First-principles data

MS1 gives TiNb5Ge3 (R3) a calculated band gap of 0.00 eV.